Formula & Space group & Theory & Result \\
\hline
orthorhombic Ag$_2$PdSc & Pmmn & DFT-r2SCAN & calculated band gap 0.00 eV \\
tetragonal AgCa$_2$CoN & P4/mmm & DFT-r2SCAN & states at the Fermi level per eV per atom of its element (Ca 3d) 0.42; states at the Fermi level per eV per atom of its element (Co 3d) 0.52; states at the Fermi level per eV per atom of its element (Ag 4d) 0.021; states at the Fermi level per eV per atom of its element (N 2p) 0.094 \\
triclinic C$_{30}$H$_{24}$Cl$_2$CuN$_4$O$_2$ & P$\bar{1}$ & r2SCAN+rVV10 shifted to the HSE06 gap & refractive index at long wavelengths 1.83; electronic permittivity 3.34; refractive index at 589 nm 1.90; birefringence at long wavelengths 0.244; birefringence at 589 nm 0.296; onset of direct absorption at 1 per μm 3.07 eV \\
hexagonal Al$_2$GeLa$_6$ & P$\bar{6}$2m & DFT-r2SCAN & volume 31.8 Å³ per atom \\
orthorhombic BaGaMg$_2$ & Cmcm & DFT-r2SCAN & quadrupole coupling size (Mg) 5.07 MHz; highest NQR line (Mg) 1.52 MHz; field gradient Vzz (Ga) -1.93 ×10²¹ V/m²; field gradient's asymmetry (Ga) 0.15; quadrupole coupling size (Ga) 7.97 MHz; highest NQR line (Ga) 4.00 MHz \\
tetragonal Cu$_2$O$_7$Sr$_3$ & I4/mmm & DFT-r2SCAN & volume 12.2 Å³ per atom \\
monoclinic LiO$_2$Sb & P2$_1$/c & r2SCAN+rVV10 & mean electron effective mass 1.10 electron masses \\
orthorhombic CeN$_5$Si$_3$ & P2$_1$2$_1$2$_1$ & DFT-r2SCAN & distance to the next valence band of its spin 0.00 eV; distance to the valence top of the other spin 1.77 eV \\
Ca2CuAu7 & P-4m2 & DFT-r2SCAN & states at the Fermi level 0.42 per eV per atom \\
monoclinic Cl$_6$K$_2$LiTl$_3$ & C2/m & DFT-HSE06 & calculated band gap 4.23 eV \\
monoclinic Bi$_2$I$_2$STe & Pm & r2SCAN shifted to the HSE06 gap with spin–orbit coupling & calculated onset above band gap 0.21 eV; onset of direct absorption at 10 per μm 1.44 eV; direct absorption at 589 nm 19 per μm; efficiency of an ideal solar cell 0.5 μm thick by direct absorption 25.4 % \\
rhombohedral Ni$_3$Pd$_3$Pt & R$\bar{3}$ & DFT-r2SCAN & volume 13.3 Å³ per atom \\